First-principles data

Within SOGGA, Al3BNP3 (#8) (at 4 GPa) is found to have a volume of 14.8 Å³/atom. Cu2ZnSnS4 (I-4) (+2.4% biaxial strain in the (001) plane) was studied in r²SCAN, where its energy relative to the unstrained cell equals 5.907 meV/atom and its mean in-plane stress, positive in tension equals 1.947 GPa.